Calculated properties

PBEsol gives tetragonal LaFeSb2 (P4/nmm) (remark: not the ground state; doubtful; without LO-TO splitting) a highest phonon wavenumber at q = 0 (without LO–TO splitting) of 251 cm^-1.